According to ωB97M(2) with measured sublimation enthalpies, the reaction Ir(CH2CHCH2)3(g) + 18 H2O(g) → Ir(s) + 9 CO2(g) + 51/2 H2(g) (remark: the same calculation in ωB97M-V missed its lab check) has a ΔHr at 298 K of 6.48 eV. According to r2SCAN+rVV10, an unsupported (100) nanosheet comprising 6 cationic layers of orthorhombic Pca21-HfO2 (polar direction c, strained +1.5% along both in-plane directions, no surface passivation) (remark: not checked against measurements) has an excess energy of the equally strained parent bulk over the zero-strain bulk monoclinic polymorph (P21/c) of 66.2 meV per cation. At the ωB97M-V/SMD//B3LYP-D4 level, the cleavage of the Si–Ge bond by aqueous H2F3⁻ in the SiH2(GeH3)-GeH3 cluster model of SiGe (microsolvated by 3 extra waters, 1 mol/L etchant, associative route) (remark: this method missed its lab check) shows a relative Gibbs energy of the pre-reactive complex (25 °C, separated reactants as zero) of 28.9 kJ mol⁻¹, a ΔG(separated reactants → TS1) for Si-F formation with 2 H transfers at 25 °C of 68.7 kJ mol⁻¹, a Gibbs free energy at 25 °C of adduct intermediate Int1 referenced to the infinitely separated reactants of 56.2 kJ mol⁻¹, a G_rel of intermediate 2 after bond scission and attachment of a new group to the center (25 °C, reference: separated reactants) of 79.1 kJ mol⁻¹, a Gibbs free energy of TS3 (4 H transfers) relative to the separated reactants at 25 °C of 89.0 kJ mol⁻¹ and a free energy of the product complex with respect to the isolated reactants at 25 °C of -49.0 kJ mol⁻¹. At the ωB97M(2)//PBE0-D3(BJ) level, the gas-phase reaction ZrCl3(NHMe) → ZrHCl3 + HN=CH2 (remark: not checked against measurements) shows a ΔrH(298 K) of 241.1 kJ mol⁻¹. According to HSE06, a vacant N site paired with C on the N site in AlN (charge +3, spin 1/2, about Cs symmetry, nucleus: N with 4 Al at 1.81 to 1.92 Å, 3.05 Å from the atom with the most spin, mean of 2 alike) has a ¹⁴N Fermi contact hyperfine constant of 0.80 MHz, a dipolar hyperfine coupling T of ¹⁴N (A∥ = A_iso + 2T) of 0.83 MHz, a ¹⁴N nuclear quadrupole coupling constant of -0.39 MHz, an EFG asymmetry parameter η of 0.79, a Voronoi spin population of the atom of 0.012 electrons and a net p-electron spin within the atom's projector augmented-wave sphere of 0.009 electrons. According to CCSD(T)//ωB97X-D3(BJ), the reaction TeHBr(g) + e⁻ → TeBr⁺(g) + H(g) + 2e⁻ (remark: not checked against measurements) has a thermochemical threshold at 0 K of 11.23 eV. At the r2SCAN on r2SCAN+rVV10 geometries level, a free-standing (110) film of 8 cation layers cut from cubic (fluorite, Fm-3m) CeO2 (with 2 HF taken up on each face per 42 Å² cell) (remark: not checked against measurements) shows a surface energy σ (mean of both faces, relative to the crystal and free HF at 0 K) of -0.06 J/m², an energy relative to the bulk cubic (fluorite, Fm-3m) phase and free HF at 0 K of -17.9 meV per cation and an integral adsorption energy per HF, starting from the uncovered film (negative for exothermic uptake) of -1.654 eV. According to RPBE//r2SCAN+rVV10, the reaction SiCl4(g) + H* → SiCl3* + HCl(g) (exchange with a surface group; the two bonds swap partners) at a surface Si atom on hydrogen-covered (111) surface of silicon (A_cell = 1.15 nm²) (remark: not checked against measurements) has an E_act (adsorbed reactants → TS) of 3.09 eV, an E(TS) − E(separated reactants) of 3.25 eV, a reverse energy barrier from the product state before desorption of 2.20 eV and an overall kinetic barrier (largest E_later − E_earlier over all pairs of states, counting desorption) of 3.25 eV.